First-principles data

Within r2SCAN meta-GGA, CoNi3P8 [R-3] is found to have a computed electronic band gap of 0.0 eV.
Within r2SCANh, Na2LiSrCa2Mg3Sb2PTe3 [Cm] is found to have a computed electronic band gap of 2.5 eV.
Within HSE06 hybrid DFT, Ge4Te3S [R3m] is found to have a computed electronic band gap of 0.3 eV.
MgAs4 [P21/c] was studied in HSE06 hybrid DFT, where its computed electronic band gap equals 0.7 eV.